## a-In-Zn-O (cation ratio In:Zn = 5:1), O atom (bonded to 3 In and 1 Zn; 3.10 Å from the defect) at an O vacancy (charge 0; the missing O was bonded to 3 In; nearest metals In at 1.6 Å, In at 1.7 Å, In at 2.0 Å and In at 3.8 Å)
r²SCAN results
remark: such values missed their lab check; a learned potential made the glass
oxygen-17 quadrupolar coupling C_Q: -2.15 MHz
electric-field-gradient (EFG) asymmetry η: 0.67

## amorphous In-Ga-Zn oxide (In:Ga:Zn = 1:3:6), O atom (of a hydroxyl; neighbours Zn at 1.97 Å (which has 4 O), Zn at 2.07 Å (4 O), In at 2.34 Å (6 O); H at 0.993 Å; 0.99 Å from the defect) at interstitial H (charge +1; as a hydroxyl; nearest metals Zn at 2.3 Å, Zn at 2.4 Å, Zn at 2.5 Å, Zn at 2.6 Å and In at 2.8 Å)
LAK on r2SCAN geometries results
remark: such values missed their lab check; a learned potential made the glass; includes a lasting rearrangement of the glass
oxygen-17 quadrupolar coupling C_Q: -4.50 MHz
electric-field-gradient (EFG) asymmetry η: 0.27

## amorphous In2O3, O atom (bonded to 3 In; 3.15 Å from the defect) at interstitial H (charge -1; as H on metal; nearest metals In at 1.9 Å, In at 2.8 Å, In at 2.8 Å, In at 3.1 Å and In at 3.5 Å)
r²SCAN results
remark: such values missed their lab check; a learned potential made the glass; usually not the lowest form at this charge; the sign means little, as η is near 1
oxygen-17 quadrupolar coupling C_Q: 3.60 MHz
electric-field-gradient (EFG) asymmetry η: 0.98

## amorphous In-Ga oxide (In:Ga = 1:1), O atom (bonded to 1 In and 2 Ga; 2.92 Å from the defect) at an O vacancy (charge 0; the missing O was bonded to 1 In and 2 Ga; nearest metals Ga at 1.5 Å, Ga at 1.7 Å, In at 2.3 Å, In at 3.5 Å and In at 3.6 Å)
r²SCAN results
remark: such values missed their lab check; a learned potential made the glass
oxygen-17 quadrupolar coupling C_Q: 4.29 MHz
electric-field-gradient (EFG) asymmetry η: 0.09